crystal, symmetry, theory, cell volume per atom [Å^3/atom]
LaScFe₄, F4̄3m, DFT (PBEsol), 15
C15 ScAl₂, -, DFT (PBE), 18